Calculated properties

## PtSi (platinum monosilicide) (space group Pm-3m)
DFT (PBE) results
remark: doubtful: it includes the strain energy of another functional's geometry
energy relative to the Pnma structure: 442.2 meV/atom

## CaCO<sub>3</sub> (calcium carbonate) (space group P321)
DFT-LDA results
remark: doubtful: it includes the strain energy of another functional's geometry
energy relative to the Pnma structure: -6.17 meV/atom

## CaH2 (space group P42/mnm)
r2SCAN meta-GGA results
remark: doubtful: it includes the strain energy of another functional's geometry
energy relative to the Pnma structure: 121.9 meV/atom